Simulation summary

According to PET-OMAD-S (machine-learned potential), In3Sc2Y3N8 in Cm, No. 8 ((010) biaxial strain, ε = +1%) has an E_strained − E_unstrained of 2.674 meV atom⁻¹ and a mean in-plane stress (negative in compression) of 3.351 GPa.
At the DFT-r2SCAN level, ordered In0.8Ga0.2As in Imm2, No. 44 (applied [010]–[100] shear of +2.25%) shows an E_strained − E_unstrained of 0.913 meV atom⁻¹ and a τ of 0.472 GPa.
According to PET-MAD-S 1.6 (machine-learned potential), AlTa3C2 MAX phase (uniaxial strain ∥ [1-100]: -1%) has an E_strained − E_unstrained of 0.930 meV atom⁻¹ and a σ_uniaxial (tensile > 0) of -2.039 GPa.
At the LAK level, 2H-carborundum (+1.5% (0001) biaxial strain, out-of-plane dimension fixed) shows an E_strained − E_unstrained of 8.786 meV atom⁻¹ and a mean in-plane stress (negative in compression) of 8.870 GPa.
At the SevenNet-l3i5 (machine-learned potential) level, GaPtLi2 in F-43m, No. 216 ((110) biaxial strain, ε = -1.5%) shows an E_strained − E_unstrained of 3.019 meV atom⁻¹ and a mean in-plane stress (negative in compression) of -2.407 GPa.
At the PET-OMat-S (machine-learned potential) level, ordered Hf0.5Zr0.5O2 in I4_1/a, No. 88 (applied [110]–[001] shear of +4.5%) shows an E_strained − E_unstrained of 0.968 meV atom⁻¹ and a τ of 0.549 GPa.
According to DFT-PBEsol, GaInPAs in Pm, No. 6 ((100) biaxial strain, ε = -1.2%) has an E_strained − E_unstrained of 2.403 meV atom⁻¹ and a mean in-plane stress (negative in compression) of -1.249 GPa.
According to SevenNet-0 (machine-learned potential), a sheet of MoSe2 (-1.2% uniaxial strain in its plane, at right angles to a shortest lattice vector) has an E_strained − E_unstrained of 0.895 meV atom⁻¹ and a uniaxial stress (tension positive) of -0.741 N/m.
At the DFT-PBEsol level, PbZnO2 in P4/nmm (+2% biaxial strain in the (001) plane) shows an E_strained − E_unstrained of 8.645 meV atom⁻¹ and a mean in-plane stress (negative in compression) of 4.068 GPa.
At the DFT-PBEsol level, HfMgK2O4 in C2/m, No. 12 (uniaxial strain ∥ [001]: -2%) shows an E_strained − E_unstrained of 2.854 meV atom⁻¹ and a σ_uniaxial (tensile > 0) of -3.307 GPa.
At the PET-OMat-S+D3(BJ) (machine-learned potential) level, MoSTe in R3m, No. 160 (+3.6% (0001) biaxial strain, out-of-plane dimension fixed) shows an E_strained − E_unstrained of 36.30 meV atom⁻¹ and a mean in-plane stress (negative in compression) of 7.474 GPa.
At the PET-OMAD-S (machine-learned potential) level, ordered Si0.25Ge0.75O2 in C2, No. 5 (uniaxial strain ∥ [010]: +1%) shows an E_strained − E_unstrained of 0.149 meV atom⁻¹ and a σ_uniaxial (tensile > 0) of 0.322 GPa.
At the MACE-MPA-0 (machine-learned potential) level, YPbPS in P4/mmm (-4.5% biaxial strain in the (001) plane, other dimensions held) shows an E_strained − E_unstrained of 66.59 meV atom⁻¹ and a mean in-plane stress (negative in compression) of -10.72 GPa.
According to SevenNet-0 (machine-learned potential), RuCr2NbCN in Pm, No. 6 (+2% (001) biaxial strain, out-of-plane dimension fixed) (remark: doubtful: it relaxed to a cell whose proportions differ from the given one's by over 8%) has an E_strained − E_unstrained of 13.88 meV atom⁻¹ and a mean in-plane stress (negative in compression) of 9.241 GPa.
At the PET-OMAD-S (machine-learned potential) level, Sn2Si3CGe4 in R3m (-1.5% biaxial strain in the (0001) plane) shows an E_strained − E_unstrained of 4.648 meV atom⁻¹ and a mean in-plane stress (negative in compression) of -2.379 GPa.
According to EAM (force field), WMo2 in Fmmm (+1.5% uniaxial strain along [001]) has an E_strained − E_unstrained of 3.777 meV atom⁻¹ and a σ_uniaxial (tensile > 0) of 5.138 GPa.
According to rev-vdW-DF2, TiHf2S3Se3 in Cm, No. 8 ((001) biaxial strain, ε = -1.5%) has an E_strained − E_unstrained of 5.176 meV atom⁻¹ and a mean in-plane stress (negative in compression) of -2.376 GPa.
According to PET-OMat-S (machine-learned potential), Rh3Co7 in P3m1 (+2% biaxial strain in the (0001) plane, other dimensions held) has an E_strained − E_unstrained of 11.92 meV atom⁻¹ and a mean in-plane stress (negative in compression) of 7.861 GPa.
According to DFT-PBEsol, GST-124 (GeSb2Te4) in R-3m, No. 166 (uniaxial strain ∥ [1-100]: +2%) has an E_strained − E_unstrained of 1.062 meV atom⁻¹ and a σ_uniaxial (tensile > 0) of 0.562 GPa.
At the PET-OMat-S+D3(BJ) (machine-learned potential) level, MoW2S3Se3 in Cm, No. 8 ((001) biaxial strain, ε = -1.6%) shows an E_strained − E_unstrained of 4.436 meV atom⁻¹ and a mean in-plane stress (negative in compression) of -2.452 GPa.
At the SevenNet-0 (machine-learned potential) level, Co7Ge4 in P-6m2, No. 187 (+1.5% (0001) biaxial strain, out-of-plane dimension fixed) shows an E_strained − E_unstrained of 6.640 meV atom⁻¹ and a mean in-plane stress (negative in compression) of 5.530 GPa.
According to PBE+D3(BJ), Cd2PI in R3m (+1.5% biaxial strain in the (0001) plane, other dimensions held) has an E_strained − E_unstrained of 4.499 meV atom⁻¹ and a mean in-plane stress (negative in compression) of 1.460 GPa.
According to MACE-MPA-0 (machine-learned potential), Cu2SrBaO4 in Amm2, No. 38 (uniaxial strain ∥ [100]: +1.6%) has an E_strained − E_unstrained of 1.760 meV atom⁻¹ and a σ_uniaxial (tensile > 0) of 2.181 GPa.
According to GFN1-xTB (tight binding), ordered Si0.5Ge0.5 in P3m1, No. 156 ((11-20) biaxial strain, ε = +1.5%) has an E_strained − E_unstrained of 4.761 meV atom⁻¹ and a mean in-plane stress (negative in compression) of 2.149 GPa.